r²SCAN predicts that Al3NiPt4Y2 [P-4m2, No. 115] has a lightness (L*) of 80, an a* coordinate in CIELAB color space of 0.00, a b* value of 7 and a CIE 1976 a,b chroma of 7.
r²SCAN gives AgAs2 [P21/c, No. 14] an electron band mass of 0.24 mₑ.
r²SCAN+rVV10 gives La5CuBi3 [P63/mcm] a magnetisation μ_0M of 0.11 T and a P(E_F) of 4 %.
r²SCAN + spin-orbit coupling predicts that AgBr6KTi [P-31c, No. 163] has a VB spin splitting of 0.00 meV, a valence-band spin-splitting strength α_v of 0.00 eV Å, a conduction-band spin splitting of 0.00 meV and a linear spin-splitting coefficient of the conduction band of 0.00 eV Å.
r²SCAN gives Mg4NiAu3 [P4/mmm] a Re(ε) at 633 nm of -22 and an ε_2 at 633 nm of 19.
r²SCAN+rVV10 gives RbLaUS4 [Imma] a hole effective mass along [100] of 1.4 mₑ.
r²SCAN gives Ag2Sc3 [I4/mmm, No. 139] a mean Sc Bader volume of 14.8 Å³ and a mean Ag Bader volume of 29.1 Å³.
r²SCAN predicts that Cu6NaSe4 [R-3m, No. 166] has a D_calc of 6.16 g/cm^3.
r²SCAN gives Pd3AuB [C2/m] a (ρλ)_max (worst transport axis) of 13.6 ×10⁻¹⁶ Ω m².
r²SCAN gives SnGeO4 [Cmmm] a bulk-to-shear modulus ratio of 1.95, a longitudinal acoustic velocity of 7.64 km s⁻¹, a speed of sound (transverse waves) of 4.22 km s⁻¹, an average sound velocity of 4.70 km s⁻¹, a characteristic Debye temperature Θ of 635 K and a κ_min of 1.8 W m⁻¹ K⁻¹.
r²SCAN gives Mg3Pd12W [P4/mmm, No. 123] a mean Mg Bader volume of 5.4 Å³, a mean W Bader volume of 13.7 Å³ and a mean Pd Bader volume of 17.7 Å³.
r²SCAN predicts that ZrFe2SiC [Cmcm] has a cell volume per atom of 12.5 Å^3/atom.
r²SCAN shifted to the HSE06 gap predicts that Ca10O24P6Se [P-3, No. 147] has a threshold energy for direct absorption of 1 per micrometer of 5.62 eV, a calculated onset energy in excess of the band gap E_g of 0.65 eV, a threshold energy for direct absorption of 10 per micrometer of 5.73 eV, an absorption coefficient at 589 nm from direct transitions of 0.00 per μm and a theoretical maximum power conversion efficiency of a 0.5 μm thick solar cell from direct absorption of 0.0 %.
r²SCAN predicts that MgHgO2 [C2/c] has a bulk-to-shear modulus ratio of 2.38, a longitudinal acoustic velocity of 4.44 km s⁻¹, a speed of sound (transverse waves) of 2.30 km s⁻¹, an average sound velocity of 2.58 km s⁻¹, a characteristic Debye temperature Θ of 326 K and a κ_min of 0.91 W m⁻¹ K⁻¹.
r²SCAN+U gives TlSrUCl6 [P-31c] an electron band mass of 4.40 mₑ.
r²SCAN gives CuNi3 [Pmmm, No. 47] a formation enthalpy of 0.04 eV/atom.
r²SCAN+rVV10 gives C12H10CuIN4 [P-1] a DOS effective mass m_d* of the conduction band of 4.3 mₑ, a conduction-band effective DOS at 300 K of 2.2e+20 cm⁻³, an energy separation to the next conduction band of 0.02 eV, a density of states effective mass of holes of 21 mₑ, an effective density of states at the valence band edge at 300 K of 2.3e+21 cm⁻³ and an energy separation between the two highest valence bands of 0.06 eV.
r²SCAN predicts that Sc2Si [Pnma, No. 62] has a d ln μ/d ln V of the magnetic moment μ of 0.37 and a bulk modulus (K) of 84.0 GPa.
r²SCAN predicts that Ba2O6OsRb [P21/c, No. 14] has a net magnetic moment μ of 0.10 μB per atom.
r²SCAN predicts that Fe6Ga6Yb [Immm, No. 71] has a 5d orbital population per Yb atom (occupied states) of 2.5, a centre of gravity of the occupied Yb 5d states with respect to the Fermi energy of -3.55 eV, a 4f orbital population per Yb atom (occupied states) of 13.6, a centre of gravity of the occupied Yb 4f states with respect to the Fermi energy of -0.36 eV, a 3d orbital population per Fe atom (occupied states) of 6.8 and a centre of gravity of the occupied Fe 3d states with respect to the Fermi energy of -2.39 eV.
r²SCAN gives Cr2HoKO8 [P-3m1, No. 164] a DOS effective mass m_d* of the conduction band of 4.4 mₑ, a conduction-band effective DOS at 300 K of 2.3e+20 cm⁻³, an energy separation to the next conduction band of 0.00 eV, an effective hole mass of 3.2 mₑ, a density of states effective mass of holes of 5.2 mₑ and an effective density of states at the valence band edge at 300 K of 3e+20 cm⁻³.
r²SCAN shifted to the HSE06 gap predicts that La4O4Se3 [Amm2] has a calculated onset energy in excess of the band gap E_g of 0.04 eV, a threshold energy for direct absorption of 10 per micrometer of 2.35 eV, an absorption coefficient at 589 nm from direct transitions of 0.00 per μm and a theoretical maximum power conversion efficiency of a 0.5 μm thick solar cell from direct absorption of 16.4 %.
r²SCAN+rVV10 gives AgAsNa2Se4 [I-4, No. 82] an electron band mass of 1.50 mₑ.
r²SCAN+U+rVV10 predicts that Br7Fr3Mn2 [I4/mmm, No. 139] has a cell volume per atom of 35.0 Å^3/atom.